Simulation summary

When Hf2CrIr (P4/mmm) is calculated with HSE06, the bulk modulus is 163 GPa.
When SrCaGa4 (F-43m) is calculated with PET-OMAD-S (machine-learned potential), the bulk modulus is 50 GPa.